Computed values

PBEsol ΔSCF on r2SCAN+rVV10 geometries gives a Cl atom (bonded to Si; Cl-Si 2.23 Å) of intact adsorbed Si2Cl6 on bare (100)-oriented germanium surface with asymmetric dimers in a primitive (2×2) pattern (surface coverage 0.78 nm⁻²) (remark: not checked against measurements; at best metastable, as a reacted form is lower) a Cl 2p3/2 core-electron binding energy shift (ΔCEBE) relative to Cl bound to Si in an isolated Si2Cl6 molecule of -3.56 eV. DFT-r2SCAN gives the 48 In atoms in amorphous In-Zn oxide (In:Zn = 2:1) (defect-free, quenched sample 7) (remark: not checked against measurements; a learned potential made the glass) a site-to-site standard deviation of the initial-state indium 1s core-level shift of 0.26 eV, a most negative In 1s core-level binding-energy shift from the average (initial-state approximation) of -0.56 eV and a most positive initial-state In 1s chemical shift from the average binding energy of these indium atoms of 0.75 eV. DFT-HSE06 gives gallium-site phosphorus in cubic Ga7AlAs8 (gallium aluminum arsenide) (space group F-43m) (chemically ordered alloy, 4a site, 4 As neighbors, mean bond length 2.46 Å) (remark: spin-orbit coupling matters here, and is left out) a (2+/+) double donor level above the valence band of 0.72 eV, a (2+/+) double donor level below the conduction band of 0.76 eV, a (+/0) donor level above the valence band of 1.05 eV and a (+/0) donor level below the conduction band of 0.44 eV. HSE06 on r2SCAN geometries predicts that a recoiling O atom in HfO2 (monoclinic baddeleyite structure, axes a < b < c, β = 99°, bonded to 3 Hf, 192-atom cell at 0 K, kicked about 3° off [100], 34° from pointing at a bonded neighbour, on a line that passes 1.1 Å from the O atom 2.8 Å ahead, one trajectory after a recoil of 27.1 eV) (remark: not checked against measurements) has a maximum potential energy along the trajectory relative to the perfect crystal of 18.83 eV. DFT-PBEsol gives the band of the bend of OH bonded to Al and Hf (one mode per cell) at the reacting site after the step Hf-O-H* + AlMe3 → Hf-O-AlMe2* + CH4 (earlier: HfCl4 binds at O-H and loses Cl as HCl, then H2O replaces the grafted group's Cl with OH, releasing HCl (three times)) on (101) surface of α-cristobalite SiO2 with 4.9 Q³ silanols/nm² (A_cell = 1.6 nm²) (remark: such values missed their lab check in r2SCAN+rVV10; the product may have lower forms) a harmonic frequency ω of 770 1/cm. rev-vdW-DF2 gives the H-transfer step HCOOH(ad) + hfac(ad) → HCOO(ad) + hfacH(ad) on the (100) facet of Rh (Hhfac: hexafluoroacetylacetone (enol), hfac: hexafluoroacetylacetonate) a length of the breaking O-H bond in the transition state of 1.22 Å, an O-H separation at the saddle point for the nascent bond of 1.20 Å, a transition-state imaginary-mode wavenumber with immobile slab atoms, sign dropped of 538 1/cm, a Bader charge on the adsorbate in the transition state (net) of -1.18 e and an E_ZPE(TS) − E_ZPE(IS) of -0.08 eV. r2SCAN on r2SCAN+rVV10 geometries gives a (110) slab in vacuum with 4 cation layers cleaved from bulk α-PbO2-type SnO2 (space group Pbcn) (hkl in the 4.7 × 5.7 × 5.2 Å cell setting, 2 HF/39 Å² adsorbed on each face) (remark: not checked against measurements) a specific surface energy (mean of both faces, relative to the crystal and free HF at 0 K) of -0.43 J/m^2, an E − E(bulk P42/mnm rutile + free HF) at 0 K of -80.7 meV per cation, an E_bulk(parent crystal) − E_bulk(rutile, P42/mnm) of 50.4 meV per cation and an energy of adsorption on the initially bare film, per HF (negative when energetically favoured) of -2.350 eV. DFT-HSE06 gives the argon interstitial in cubic La2O3 a distance between Ar and its nearest neighbor O in the 0 charge state of 2.76 Å and a distance between Ar and its nearest neighbor O in the -1 charge state of 2.74 Å. LAK on r2SCAN geometries gives a Zn atom (neighbours O at 1.96, 1.99, 2.04 and 2.07 Å; nearest metal Ga at 2.62 Å; 3.15 Å from the defect) at an O vacancy holding one H (charge 0; as H on metal; the missing O was bonded to 3 In; nearest metals In at 2.0 Å, In at 2.1 Å, Ga at 2.4 Å, In at 2.6 Å and Ga at 3.1 Å) in amorphous 2:3:1 indium-gallium-zinc oxide (remark: not checked against measurements; a learned potential made the glass; it may ionize in a larger cell; the isotropic part lacks core polarization; this form is never the stable one in HSE06) an isotropic part of the ⁶⁷Zn hyperfine interaction of 46.0 MHz, a principal ⁶⁷Zn HFCC (smallest in magnitude) of 35.3 MHz, an intermediate-magnitude ⁶⁷Zn A-tensor principal component of 42.0 MHz and a largest-magnitude ⁶⁷Zn A-tensor principal component of 60.7 MHz. DFT-r2SCAN gives an O atom (bonded to 2 Ga and 1 Zn; 3.01 Å from the defect) at an O vacancy holding two H (charge +2; as one H on metal and a hydroxyl; the missing O was bonded to 2 Ga and 1 Zn; nearest metals Zn at 1.7 Å, Ga at 1.8 Å, Ga at 3.0 Å, Ga at 3.1 Å and Ga at 3.6 Å) in amorphous Ga-Zn oxide (Ga:Zn = 1:1) (remark: such values missed their lab check; a learned potential made the glass; includes a lasting rearrangement of the glass) a NQCC C_Q for ¹⁷O of 4.93 MHz and an EFG asymmetry parameter η of 0.09. rev-vdW-DF2 predicts that AlI3* → AlI2* + I* on Al/Ni-terminated NiAl(110) with 1.2 iPr-amd per nm² (1.64 nm² cell, iPr-amd: N,N'-diisopropylacetamidinate) (remark: this method missed its lab check on clean surfaces' barriers; no saddle was found on the path; the top lies below the separated reactants or products) has an energy of the highest point on the proposed path relative to the gas-phase reactant of -1.90 eV. LAK with a full core hole on r2SCAN geometries gives an O atom (neighbours Ga at 1.85 Å (which has 4 O), Ga at 1.93 Å (5 O), Ga at 1.98 Å (5 O)) in amorphous Ga-Zn oxide (Ga:Zn = 5:1) (defect-free, quenched sample 1, 1 eV broadening, energy scale calibrated to ZnO's measured peak) (remark: such values missed their lab check; a learned potential made the glass) an energy of the 5th of 5 peaks in the oxygen K-edge X-ray absorption spectrum of 547.1 eV. G0W0@r2SCAN + r2SCAN+rVV10 relaxation energies gives the phosphorus interstitial in cubic Mg3CdTe4 (magnesium cadmium telluride) (space group P-43m) (alloy with an ordered atomic arrangement) (remark: a lower state may be missing; the guest may have taken a host atom's site; spin-orbit coupling matters here, and is left out; a charge may not be stable; an unsure finite-size correction; the host's gap may be too narrow; not converged with the cell's size; not checked against measurements) a (3+/+) transition level above the valence band of 0.47 eV. DFT-HSE06 predicts that a carbon vacancy defect next to silicon-site gallium in 4H-SiC (space group P6_3mc) (global-minimum configuration found for each charge state) (remark: not checked against measurements) has a formation energy change ΔE_form at the VBM for defect charge +1 and a -1.5% hydrostatic change in cell volume of 40 meV, a formation energy change ΔE_form at the VBM for defect charge +1 and a +1.5% hydrostatic change in cell volume of -50 meV, a strain-induced shift in formation energy under -2% in-plane biaxial strain on (001), q = +1, EF = E_VBM of 76 meV, a strain-induced shift in formation energy under +2% in-plane biaxial strain on (001), q = +1, EF = E_VBM of -33 meV, a change in defect formation energy at -1% strain under uniaxial stress along [100] for charge state +1, most favorable orientation, Fermi level at the VBM of 66 meV and a change in defect formation energy at +1% strain under uniaxial stress along [100] for charge state +1, most favorable orientation, Fermi level at the VBM of 1 meV. r2SCAN-D4//ωB97X-D3(BJ) predicts that the bimolecular gas-phase exchange WH3Br2 + AlH3 → WH4Br + AlH2Br (remark: not checked against measurements; strong spin-orbit coupling is left out) has a reaction enthalpy ΔHr (298 K) of -3.7 kJ/mol. DFT-r2SCAN predicts that indium-site titanium next to oxygen-site nitrogen in bixbyite In2O3 (space group Ia-3) (charge +2, C1 symmetry, local vibrational mode: the 2nd highest of 2) (remark: its lab check passed, but had no case like this; may lie within the host's longitudinal optical band) has a harmonic frequency ω of 660 1/cm and a harmonic frequency ω with nitrogen-15 substituted for the defect's nitrogen-14 atom of 650 1/cm. HISS predicts that V_O with NH added, near the amorphous Al2O3/amorphous InGaZnO4 interface (1.5 Å into the a-InGaZnO4 from interface 1) (remark: one site in one model; a nearby site is lower; a lower state of another sort isn't counted; a lower structure may be missing; the passivant doesn't stay bonded at the defect; includes a wider rearrangement of the stack; an unsure charge correction; not checked against measurements) has an energy released on binding a free NH radical with the Fermi level at the top of the amorphous InGaZnO4 valence band of 12.28 eV and an energy released on attaching a gas-phase NH radical with EF midway between the VBM and CBM of amorphous InGaZnO4 of 5.17 eV. r2SCAN+rVV10 predicts that arsenic-site platinum in alpha-As2Te3 (space group C2/m) (4i lattice site, nearest-neighbour shell of 6 Te atoms, mean separation 2.87 Å) (remark: this charge state isn't settled) has a Bader charge on Pt for defect charge state q = -1 of -0.38 e. r2SCAN molecular dynamics gives one impact of a neutral 50 eV Ar atom on molybdenum (110) with 0.5 monolayer of adsorbed oxygen in threefold hollow sites, forming a (2×1) superstructure (normal incidence, aimed 0.1 Å from the highest atom (O), path passing 0.10 Å from O 1.1 Å above the top and 1.65 Å from Mo at the top, slab at 0 K, depth below the host's highest atom (negative above)) (remark: one trajectory, not a mean) a potential energy gain after 0.8 fs of -0.01 eV, a potential energy gain after 5 fs of 0.13 eV, a potential energy gain after 9.2 fs of 1.75 eV, a potential energy gain after 13.6 fs of 9.69 eV, a potential energy gain after 17.7 fs of 19.90 eV and a potential energy gain after 20 fs of 21.37 eV. transition-state theory on HSE06-D3(BJ)//r2SCAN+rVV10 gives the reaction O-GaCl2* + H2O → O-GaCl(OH)* + HCl (co-reactant's ligand exchange; following O-H* + GaCl3 → O-GaCl2* + HCl; the grafted Ga is bonded to one O and two OH of the surface) on hydroxylated β-Ga2O3(010) surface (5.8 terminal OH nm⁻², 5.8 bridging OH nm⁻²) (lateral cell area of 1.37 nm²) (remark: r2SCAN+rVV10 missed its lab check on barriers; the barrier may be largely the molecule's release from another site; the saddle may be that of another motion) a log10 r (r in s⁻¹ per free site), from the gas phase at 1 Torr and 100 °C of -5.5, a log10 r (r in s⁻¹ per free site), from the gas phase at 1 Torr and 200 °C of -4.1, a log10 r (r in s⁻¹ per free site), from the gas phase at 1 Torr and 300 °C of -3.2, a log10 r (r in s⁻¹ per free site), from the gas phase at 1 Torr and 400 °C of -2.5, a log10 of the rate coefficient in s⁻¹ for crossing the barrier out of the adsorbed state at 100 °C of -4.1 and a log10 of the rate coefficient in s⁻¹ for crossing the barrier out of the adsorbed state at 200 °C of -0.7. LAK on r2SCAN geometries gives an O atom (bonded to 2 In and 1 Ga; 3.38 Å from the defect) at an O vacancy with one H 2.6 Å away (charge -1; as H on metal; the missing O was bonded to 3 In; the metals nearest to the vacant site are In at 1.7 Å, In at 1.8 Å, In at 2.3 Å, In at 3.1 Å and Ga at 3.4 Å) in amorphous 2:1:1 indium-gallium-zinc oxide (remark: such values missed their lab check; a learned potential made the glass; it may ionize in a larger cell; metals trap two of the electrons, and in HSE06 such forms are almost never as stable as charge +1) a NQCC C_Q for ¹⁷O of 4.54 MHz. ωB97M-V/C-PCM//B3LYP-D4 gives Si–H bond cleavage by water, assisted by aqueous NH3, in Si(SiH3)2(OH)-H (a cluster model of Si) (1 M etchant, 3 more waters treated explicitly, associative channel, distinct from the lowest-lying path found) (remark: this method missed its lab check) a Gibbs free energy barrier at 25 °C (largest rise from the reactants or any preceding minimum) of 76.5 kJ/mol. DFT-r2SCAN predicts that an extra C atom in amorphous TiN (in one cell, at the most stable site, with nearby atoms Ti 2.10, Ti 2.12, Ti 2.13, Ti 2.15, Ti 2.20, Ti 2.28 Å away) (remark: a most stable site has a host atom moved to another place, and a lower one may have been missed; a learned potential made the glass) has a lowest of the three local vibrational mode (LVM) frequencies of C in the frozen host of 459 1/cm, an intermediate of the three vibrational eigenfrequencies of the C atom in a static host of 546 1/cm and a highest of the three C vibrational frequencies with host atoms fixed of 638 1/cm. DFT-r2SCAN gives lanthanum diffusion via vacancies in cubic Al (space group Fm-3m) (substitutional on the Al site, paired with V_Al) a magnetic moment of La in the lowest-energy state of 0 Bohr magnetons, a defect-induced volume change upon relaxation, lowest-energy state of 20.4 Å^3 and a shortest La-Al distance in the lowest-energy state of 2.93 Å. PBEsol ΔSCF on r2SCAN+rVV10 geometries predicts that a Br atom (in Br3Si; bonded to Si, and to Zr of the surface) of reacted SiBr4 (split into Br3Si (on O and Zr) and Br (on Zr)) on bare monoclinic ZrO2(-111) (coverage 0.75 per nm²) (remark: its lab check passed, but had no case like this; other products may be lower) has a Br 3d5/2 binding energy (referenced to the vacuum level of the adsorbate-free surface, calibrated to one measured line) of 75.74 eV. harmonic transition-state theory on r2SCAN+rVV10//rev-vdW-DF2 gives the reaction Ni(CH3N(CH2)CH2CH(CH3)O)(dmap)* → Ni(dmap)* + CH3N(CH2)CH2CH(CH3)O* on Ni(111) (dmap: 1-dimethylamino-2-propoxide) (remark: the same calculation in rev-vdW-DF2 missed its lab check on barriers; its magnetic state may differ from rev-vdW-DF2's; the barrier may be too low, as DFT didn't follow the whole path) a 200 °C forward rate constant, log10(k/s⁻¹) of 5.9, a 300 °C forward rate constant, log10(k/s⁻¹) of 7.1 and a 400 °C forward rate constant, log10(k/s⁻¹) of 8.0. ωB97M-V/SMD//B3LYP-D4 predicts that the second transition state in the aqueous cleavage of the Si-Ge bond of Si(OH)-Ge at a corner of a ten-atom cage cut from silicon and capped with H, as on a (111) face, with Si elsewhere (a cluster model of SiGe) by OH⁻ (3 further explicit waters, etchant at 1 mol/L, direct path with no adduct; at this point: H transfer) has a partial charge on the central Si from IAO population analysis of 1.10 e and a net atomic charge of the leaving Ge from IAO population analysis of -0.16 e. ωB97M-V/SMD//B3LYP-D4 with 12 explicit outer waters predicts that the aqueous acid–base equilibrium [B(C6H6O7)(OH)(H2O)] ⇌ [B(C6H5O7)(OH)]⁻ + H⁺ + H2O (ligand, in any protonation state: citrate) (remark: this method missed its lab check; the method's mean absolute error on like measurements is 1.6 log units) has an acid dissociation constant (pKa) at 25 °C of 2.1 and a standard reaction Gibbs energy at 25 °C of 12.0 kJ/mol. r2SCAN-D4//ωB97X-D3(BJ) predicts that the bimolecular gas-phase exchange Al(C2H5)2F + Zn(C2H5)2 → Al(C2H5)3 + Zn(C2H5)F (remark: not checked against measurements) has a reaction enthalpy ΔHr (298 K) of 86.0 kJ/mol. DFT-HSE06 predicts that aluminum-site zinc next to aluminum-site yttrium in wurtzite AlN (charge 0, spin 1/2, about Cs symmetry, nucleus: N with 4 Al at 1.89 to 1.90 Å, 2.99 Å from the atom with the most spin, mean of 2 alike) has a site-projected net spin of p character (PAW sphere) of 0.015 electrons. PBEsol ΔSCF on r2SCAN+rVV10 geometries predicts that a surface W atom (bonded to 10 W, and to Sn of the adsorbate; level with the adsorbate-free surface's top heavy atom) beside intact adsorbed Sn(NMe2)4 on adsorbate-free W (110) facet (surface coverage 0.88 nm⁻²) (remark: its lab check passed, but had no case like this; at best metastable, as a reacted form is lower) has a W 4f7/2 binding energy (referenced to the Fermi level, calibrated to one measured line) of 31.15 eV and a W 4f7/2 chemical shift referenced to the substrate's own W 4f7/2 line of -0.24 eV. r2SCAN on r2SCAN+rVV10 geometries gives the reaction Hf-O + NH3 → Hf-NH2 + H-O of one molecule with one Hf-O bond in non-crystalline HfAl2O5 (a single bond of length 3.89 Å selected for low TS energy, target Hf bound to 6 O, departing O bound to 1 Al plus 2 Hf at 64°, 67° and 134° from the bond) (remark: barely checked against measurements; a learned potential made the glass; other bonds change too; probably about 0.2 eV too low, to judge by coupled cluster on molecules; the search is unsure in glasses with a metal; the attacked bond doesn't fully break; a higher saddle may lie on the way; counted from a lower form of the glass) a transition state energy ETS (referenced to the free gas and pristine glass) of 0.24 eV.